Simulation summary

CH3CH2OH adsorbed on Ru(0001) precovered with 2.0 CH2CHCHCH2 per nm², 1.02 nm² cell by rev-vdW-DF2 → longest C–H bond in the adsorbed species 1.11 Å, d(C–C) in the adsorbate 1.51 Å, carbon–oxygen bond length in the adsorbate 1.45 Å, oxygen–hydrogen bond length in the adsorbate 0.99 Å
the gas-phase insertion IrCl(CO)3 + SiF2 → Ir(SiClF2)(CO)3 by ωB97X-D3(BJ) → first reactant's reacting Ir–Cl bond length 2.33 Å, MBO of the reacting Ir–Cl bond in reactant 1 0.75, Hirshfeld charge q_Ir in reactant 1 0.00 e
(101) face of α-cristobalite (SiO2) bearing 4.9 single silanols (≡Si–OH) per square nanometre, reaction O-InEt2* + NH3 → O-InEt(NH2)* + C2H6 (co-reactant's ligand exchange; following O-H* + InEt3 → O-InEt2* + C2H6; the grafted In is bonded to one O and one OH of the surface), 1.63 nm² supercell by r²SCAN+rVV10 → computed pre-reaction bandgap of the thin slab with surface states included 4.57 eV, computed thin-slab band gap with surface states for the activated complex 4.85 eV, computed thin-slab band gap including surface states after the reaction and removal of any gaseous product 4.92 eV
Al diffusion along the coincidence interface of Ru(0001) with Si-terminated 3C-SiC(111), periodic interface cell with 4:3 surface cells, 30° between the lattices, SiC strain 1.4% × 1.4% by RPBE (remark: the same calculation in r2SCAN missed its lab check; an idealized interface; metastable, as the host can rebuild around the defect) → minimum activation energy over directions, referenced to bulk diffusion -0.89 eV, lowest grain-boundary diffusion activation energy relative to bulk, including the segregation energy -1.46 eV
bare amorphous Al2O3, ligand transfer O* + COF2 → O-COF* + F*, which hands F to a top Al atom (originally bonded to 3 O), 1.11 nm² cell by transition-state theory on rev-vdW-DF2//r²SCAN+rVV10 (remark: not checked against measurements; a higher saddle may lie on the way; one patch of a glass that a learned potential made; the saddle covers only a later part of the step) → log10 of the first-order rate constant in s⁻¹ for reaction of the adsorbed reactant at 150 °C 9.6, log10 of the first-order rate constant in s⁻¹ for reaction of the adsorbed reactant at 250 °C 10.1, log10 of the first-order rate constant in s⁻¹ for reaction of the adsorbed reactant at 350 °C 10.5
monoclinic HfO2 (P21/c), Sr on Hf's site next to W on Hf's site, charge +1, spin 1/2, about C1 symmetry, nucleus: W with 7 O at 1.80 to 2.24 Å, part of the defect, 3.87 Å from the atom with the most spin by PBEsol on HSE06 geometries (remark: this charge is never the stable one) → spin-up minus spin-down electron count in the atom's Voronoi cell -0.001 electrons
HfZrO4 (P21, No. 4), gold in an interstitial position, ordered alloy, elemental reference states for all atomic chemical potentials by rev-vdW-DF2 with HSE06 band edges (remark: a lower state may be missing; not checked against measurements) → formation energy with the Fermi level at midgap 6.83 eV, preferred defect charge q with the electron chemical potential at mid-gap 1 e
the reaction CH3CH2I* → CH3CHI* + H* on Mo(110) precovered with 5.3 I per nm², 1.12 nm² cell by harmonic transition-state theory on RPBE//rev-vdW-DF2 (remark: the barrier may be too high, as the path starts above the reactants' lowest state; the layer rearranges into a higher form than its reference, and a lower one may exist) → log10 γ (reaction probability per gas-phase collision with the surface, no blocking by the layer, 300 °C) -21.1
NbAl3 (I4/mmm), K on Al's site, the lowest of the inequivalent sites by RPBE on r²SCAN geometries (remark: not checked against measurements) → solution energy of K relative to bulk K and bulk Al 5.47 eV
(110) face of tungsten, initially clean, with 14.2 F per nm² added, one impact of a neutral 15 eV Ar atom, incident along the normal, aimed at a point 0.1 Å from the middle of the widest gap between the top atoms, on a line that passes 1.92 Å from F 1.6 Å above the top and 1.74 Å from F 1.2 Å above the top, slab at 0 K by r²SCAN molecular dynamics (remark: not checked against measurements; one trajectory, not a mean) → reflected Ar kinetic energy 5.17 eV, reflected Ar energy as a percentage of its incident energy 34.4 %, θf (scattered Ar, from normal) 11 deg, total scattering angle of reflected Ar with respect to the incident beam direction 169 deg
amorphous InGaZnO4 (cooled at 270 K/ps), O atom (bonded to 1 In and 2 Zn; 2.75 Å from the defect) at an O vacancy holding one H (charge -1; as H on metal; the missing O was bonded to 1 In, 1 Ga and 2 Zn; nearest metals Ga at 1.7 Å, Zn at 1.9 Å, In at 2.1 Å, Zn at 2.2 Å and Zn at 3.4 Å) by LAK on r²SCAN geometries (remark: such values missed their lab check; a learned potential made the glass; metals trap two of the electrons, and in HSE06 such forms are almost never as stable as charge +1) → electric quadrupole coupling constant C_Q of the O-17 nucleus 2.61 MHz
amorphous Ga-Zn oxide (Ga:Zn = 5:1), Ga atom (bonded to 4 O; 2.55 Å from the defect) at interstitial H (charge -1; as a hydroxyl; nearest metals Zn at 2.5 Å, Ga at 2.5 Å, Ga at 2.6 Å, Ga at 2.6 Å and Ga at 2.8 Å) by HSE06 on r²SCAN geometries (remark: such values missed their lab check; a learned potential made the glass; metals trap two of the electrons; the sign means little, as η is near 1) → nuclear quadrupole coupling constant C_Q of ⁷¹Ga -8.5 MHz
monolayer H-terminated Si(111) (one H per top Si atom) after uptake of a further 3.5 H atoms per nm², removal of one surface atom as SiH3(g), 1.15 nm² surface cell by rev-vdW-DF2//r²SCAN+rVV10 (remark: not checked against measurements; a rebuilt layer, which a real surface needn't reach; an upper bound) → E_removal (easiest site found, any ligands from the surface) 3.06 eV
amorphous indium gallium zinc oxide with an atomic ratio of In:Ga:Zn = 3:2:1, O atom (neighbours In at 2.04 Å (which has 5 O), In at 2.07 Å (5 O), In at 2.28 Å (7 O); 3.88 Å from the defect) at an O vacancy with one H 2.9 Å away (charge -1; as H on metal; the missing O was bonded to 1 In, 1 Ga and 2 Zn; the metals nearest to the vacant site are Ga at 1.7 Å, In at 1.9 Å, Zn at 2.2 Å, Zn at 2.3 Å and In at 3.6 Å) by r²SCAN ΔSCF (remark: not checked against measurements; a learned potential made the glass; it may ionize in a larger cell; metals trap two of the electrons, and in HSE06 such forms are almost never as stable as charge +1; without the cell's charged background, about 0.2 eV higher per unit of positive charge) → oxygen 1s core-level binding energy minus its mean value in the film without defects -0.82 eV
bare C54-TiSi2(001), Ta atom (bonded to 5 N) of intact adsorbed Ta(NMe2)5, coverage 0.64 per nm² by r²SCAN on r²SCAN+rVV10 geometries (remark: the thin slab distorts; the surface is metastable, as it has a lower form; at best metastable, as a reacted form is lower; a charge-transfer final state, so the main line may lie higher) → Bader charge on Ta in the core-hole state, including the charge of the hole 2.17 e, Bader electron gain ΔN of the adsorbate in response to core ionization (overestimates the transferred charge) 0.78
Ni2Al3 (P-3m1, No. 164), F_{i} migration, fastest diffusion direction, in the (001) plane, p(HF) = p(H2) = 1 bar, assuming a dilute solution and no compound formation by r²SCAN+rVV10 + harmonic transition-state theory on rescaled r²SCAN geometries and vibrations (remark: not checked against measurements; the barrier within one plane is at rougher settings; one saddle of the network is mostly a move of host atoms, with an assumed prefactor; one hop wasn't confirmed by a DFT saddle, so a barrier may be higher; reaching this path from the most stable site may cost more) → log10 permeability in atoms/(m·s) at 100 °C 1.1, log10 permeability in atoms/(m·s) at 400 °C 8.5, log10 permeability in atoms/(m·s) at 800 °C 12.0